1. rhombohedral Sr<sub>2</sub>CaPd<sub>2</sub> (space group R-3, no. 148): r2SCAN, for the best-conducting or the mean polarisation energy ħω_pl of the lowest plasma resonance (highest-conductivity or mean polarisation) 6.41 eV
2. cubic AuZnAl (space group F-43m, no. 216): r2SCAN, for the best-conducting or the mean polarisation energy ħω_pl of the lowest plasma resonance (highest-conductivity or mean polarisation) 3.00 eV
3. orthorhombic Y<sub>3</sub>Si<sub>2</sub>C<sub>2</sub> (space group Cmmm, no. 65): r2SCAN+rVV10, for the best-conducting or the mean polarisation energy ħω_pl of the lowest plasma resonance (highest-conductivity or mean polarisation) 14.16 eV
4. Tl2TaMoS4 (space group P-6m2): r2SCAN, for the best-conducting or the mean polarisation energy ħω_pl of the lowest plasma resonance (highest-conductivity or mean polarisation) 1.68 eV
5. trigonal TlInTe (space group P-3m1, no. 164), wavelength: 633, thickness: 10: r2SCAN+rVV10, for the best-conducting or the mean polarisation energy ħω_pl of the lowest plasma resonance (highest-conductivity or mean polarisation) 5.76 eV, ħω at interband Im ε = 1 (best-conducting or mean polarization) 0.49 eV
6. tetragonal AcTe<sub>2</sub> (space group P4/nmm, no. 129): r2SCAN+rVV10, for the best-conducting or the mean polarisation energy ħω_pl of the lowest plasma resonance (highest-conductivity or mean polarisation) 1.97 eV
7. hexagonal AcTe (space group P6<sub>3</sub>/mmc, no. 194): r2SCAN, for the best-conducting or the mean polarisation energy ħω_pl of the lowest plasma resonance (highest-conductivity or mean polarisation) 11.24 eV
8. tetragonal BaIn<sub>2</sub>Se (space group P4/mmm, no. 123): r2SCAN+rVV10, for the best-conducting or the mean polarisation energy ħω_pl of the lowest plasma resonance (highest-conductivity or mean polarisation) 11.40 eV
9. tetragonal SrPo<sub>6</sub>Te<sub>2</sub> (space group P4/nmm, no. 129): r2SCAN, for the best-conducting or the mean polarisation energy ħω_pl of the lowest plasma resonance (highest-conductivity or mean polarisation) 4.79 eV
10. orthorhombic Sc<sub>2</sub>HfSe<sub>4</sub> (space group Cmmm, no. 65): r2SCAN+rVV10, for the best-conducting or the mean polarisation energy ħω_pl of the lowest plasma resonance (highest-conductivity or mean polarisation) 11.07 eV
11. orthorhombic CaPdSb (space group Pnma, no. 62): r2SCAN, for the best-conducting or the mean polarisation energy ħω_pl of the lowest plasma resonance (highest-conductivity or mean polarisation) 13.01 eV
12. YRuPO (space group P4/nmm), wavelength: 633, thickness: 10: r2SCAN, for the best-conducting or the mean polarisation energy ħω_pl of the lowest plasma resonance (highest-conductivity or mean polarisation) 17.42 eV